First-principles data

| Crystal | Space group | System | Functional | Remark | Result |
|---|---|---|---|---|---|
| Al(CH2CHCH2)(C2H5)2* on Al-terminated NiAl(100) | - | - | detailed balance with unit sticking on r²SCAN+rVV10//rev-vdW-DF2 | the same calculation in rev-vdW-DF2 missed its lab check on binding energies; some starts fell apart, so it may be short-lived | log10 k_des (s⁻¹) at 200 °C -11.4; log10 k_des (s⁻¹) at 300 °C -5.9; log10 k_des (s⁻¹) at 400 °C -2.1 |
| non-crystalline In–Ga–Zn oxide with [In]:[Ga]:[Zn] = 3:2:1 | - | O atom (bonded to 3 In and 1 Ga; 3.57 Å from the defect) at an O vacancy (charge 0; the missing O was bonded to 3 In and 1 Ga; nearest metals Ga at 1.6 Å, In at 2.0 Å, In at 2.6 Å, In at 2.6 Å and In at 3.6 Å) | LAK on r²SCAN geometries | such values missed their lab check; a learned potential made the glass | nuclear quadrupole coupling constant C_Q of ¹⁷O -2.35 MHz |
| non-crystalline In–Ga–Zn oxide with [In]:[Ga]:[Zn] = 1:3:6 | - | O atom (bonded to 1 In, 2 Ga and 1 Zn; 3.42 Å from the defect) at an O vacancy holding two H (charge +2; as one H on metal and a hydroxyl; the missing O was bonded to 3 In and 1 Zn; nearest metals In at 2.2 Å, In at 2.4 Å, Zn at 2.5 Å, In at 3.1 Å and In at 3.2 Å) | r2SCAN | such values missed their lab check; a learned potential made the glass | nuclear quadrupole coupling constant C_Q of ¹⁷O -1.68 MHz; quadrupole asymmetry parameter η 0.85 |
| reaction Ti(N(CH3)2)2Cl2* + Si* → Ti(N(CH3)2)2Cl* + SiCl* on Si/Ti-terminated Ti5Si3(0001) | - | - | rev-vdW-DF2 | this method missed its lab check; the program warned about an electronic state; the barrier may be far too high, as the path may not begin at the reactant's lowest pose; only an estimate, as no saddle converged | transition-state energy relative to the separately adsorbed reactants 0.92 eV |
| As2Se3 with an amorphous structure | - | reaction Se-Se + HF → Se-F + H-Se of one molecule with one Se-Se bond, at one 2.37 Å bond picked as typical, with the attacked Se bonded to 1 Se and 1 As, and the leaving Se to 1 Se and 1 As at an angle of 90° to the bond, in the product | r²SCAN+rVV10 | a learned potential made the glass | Se(attacked)–Se(leaving) distance 3.59 Å; r(Se_attacked–F_molecule) 1.86 Å; distance d(F–H) between the molecule's F and the H being transferred 2.40 Å; Se···H distance (leaving atom to transferred atom) 1.49 Å |
| clean Re(0001) single-crystal surface | - | ordered monolayer of the carboxylic acid C13H26O2 (R-COOH → RCOO* + ½ H2, R = dodecyl), 4.36 molecules per nm², 2 per cell | optB88-vdW on rev-vdW-DF2 geometries | not checked against measurements | energy of reaction per attached molecule starting from the unfunctionalised substrate and the gas (negative if downhill) -2.85 eV |
| monoclinic HfO2 | - | pair made of substitutional Ca on the Hf site and substitutional Ti on the Hf site (CaHf–TiHf), charge -1, spin 1/2, about C1 symmetry, nucleus: Hf with 7 O at 2.04 to 2.21 Å, 2.17 Å from the atom with the most spin | HSE06 | this charge is never the stable one; the isotropic part lacks core polarization | ¹⁷⁷Hf principal hyperfine coupling constant (smallest in magnitude) -9.93 MHz; principal component of A(¹⁷⁷Hf) with the second-largest magnitude -10.1 MHz; ¹⁷⁷Hf principal hyperfine coupling constant (largest in magnitude) -11.6 MHz |
| ceria (CeO2) | Fm-3m | vacancy of O, net spin 1 μB at charge +1 and 2 μB at charge 0 | r2SCAN | this method missed its lab check | (1+/0) CTL above the VBM 2.21 eV; (1+/0) CTL below the CBM 0.03 eV |
| overall reaction WF6(g) + B2H6(g) = W(s) + 2BF3(g) + 3H2(g) | - | - | r²SCAN+rVV10//rev-vdW-DF2 | this method missed its lab check, putting depositions too far uphill | electronic reaction energy ΔEr -3.50 eV; ΔG at 200 °C with each gas at 1 bar -5.58 eV; ΔG at 300 °C with each gas at 1 bar -5.95 eV; ΔG at 400 °C with each gas at 1 bar -6.32 eV |
| MgZnO2 (Pmc21) with In on 6.25% of the Mg sites (1.3×10²¹ cm⁻³) | - | ordered alloy, periodic array of neutral dopants, at the undoped r2SCAN lattice, no spin-orbit coupling | r2SCAN | the same calculation in HSE06 missed its lab check | ΔEBM (pristine host, rigid-band model, equal electron density) 1.109 eV; optical effective mass m*_opt from rigidly filling the undoped host's conduction band with as many electrons 0.506 m0; unscreened plasma energy of the undoped host in the rigid-band approximation at the same electron concentration 1.90 eV |
| near-interface C interstitial in nitrided SiO2/4H-SiC on the polar faces | - | 5.9 Å into the 4H-SiC from interface 1, the Si face, (0001), of 4H-SiC against nitrided SiO2, bonded to 1 C + 2 Si at charge +2, bonded to 1 C + 3 Si at charge -2 | HSE06 | one site in one model; this method missed its lab check | C-13 Fermi contact hyperfine constant A_iso of the most spin-polarized atom, charge state +1 22.9 MHz |
| F interstitial in amorphous In-Zn-O (In:Zn = 1:3) | - | mean over 3 sites with 2 Zn around the defect's anion, Fermi level at the conduction band minimum, against ½F2 | HSE06 | a learned potential made the glass; not checked against measurements | formation energy in charge state -1 -2.64 eV |
| 3C-GaP | - | substitutional K on the Ga site (KGa) | HSE06 | - | spectral width of the emission at T = 300 K (h⁺ capture, initial q = -2) 0.33 eV |
| 4H-CSi | P63mc, #186 | pair made of substitutional Mg on the Si site and a C vacancy defect (MgSi–VC), 4H polytype, charge 0, Cs symmetry, local vibrational mode: the 3rd highest of 3, mostly of atoms other than the defect's Mg, in a phonon gap | HSE06 at r²SCAN's lattice | its lab check passed, but had no case like this | harmonic frequency 686 1/cm |
| SiO2 film on the Si(111) substrate | - | O atom (bonded to 2 Si at 1.63 to 1.66 Å with an angle of 137°; 3.3 Å from the defect's centre; 0.8 Å into the amorphous SiO2 from the interface) at interstitial H (charge 0; spin moment 1 μB; 2.0 Å into the amorphous SiO2 from the interface) in a stack | PBEsol ΔSCF on HSE06 geometries | atoms' shifts narrowly missed their lab check; one small model of the interface; a bond of the stack has broken | initial-state O 1s CLS vs. the mean line of the defect-free a-SiO2 interior 0.06 eV; O 1s CLS, screening part (ref. mean line inside defect-free a-SiO2) -1.17 eV |
| the reaction Ru(CH2CHCHCH2)(PhEt)* → Ru(PhEt)* + CH2CHCHCH2* on Ru(0001) precovered with 3.8 NH per nm² | - | 1.59 nm² cell, PhEt: ethylbenzene | harmonic transition-state theory on r²SCAN+rVV10//rev-vdW-DF2 | the same calculation in rev-vdW-DF2 missed its lab check on clean surfaces' barriers; a bond is so stretched that an adsorbate may be little more than its pieces; the barrier may be far too high, as the path may not begin at the reactant's lowest pose; DFT didn't follow the whole path; may be too fast, as any rise to the separated fragments isn't counted | base-10 logarithm of the forward reaction rate constant in s⁻¹ at 200 °C 3.0; base-10 logarithm of the forward reaction rate constant in s⁻¹ at 300 °C 4.7; base-10 logarithm of the forward reaction rate constant in s⁻¹ at 400 °C 5.9 |